Simulation summary

According to LAK, the (001) surface of strontianite (CO3Sr) (4.2 Å film) has an EA of 0.9 eV. At the PET-OMat-S (machine-learned potential) level, a neutral Hg interstitial in KHg2 (Imma) (24-atom cell, K-rich) shows an energy of formation of 0.8 eV. At the DFT-PBEsol level, the Al2Ga2O8Si(001) surface (C2/m) (14.9 Å film) shows a mean nearest-neighbour distance of 1.783 Å, an extent of the slab's atomic coordinates along the surface normal of 14.23 Å and a minimum interatomic distance of 1.740 Å. At the HSE06@PBE level, neutral Zr_{Hf} in ordered Hf0.5Zr0.5O2 (I41/a) (24-atom cell) shows a calculated widest gap in the density of states around EF of 6.212 eV and a calculated gap between the highest occupied and lowest unoccupied levels of 6.212 eV. At the PET-MAD-S 1.6 (machine-learned potential) level, the α-GeTe(11-20) surface (16.9 Å film) shows a γ_surf of 0.3 J m⁻². At the PBE+D3(BJ) level, InAl3Ga2N6 (Cm) (remark: doubtful: it includes the strain energy of another functional's geometry) shows a formation enthalpy of -0.9 eV atom⁻¹. At the PBE0@PBE level, the AlAsGa2P2(010) surface (Cm) (3.9 Å film) shows an EA of 3.1 eV. According to DFT-PBEsol, Ga substituting for Al in In3Al3SbP2As3 (P31m) (1 in 9) has an a-axis lattice constant of 7.178 Å, a unit cell dimension c of 6.824 Å, an average distance from the dopant site to its 4 nearest neighbors of 2.495 Å and a ΔV_atom/V_atom of -0.036 %.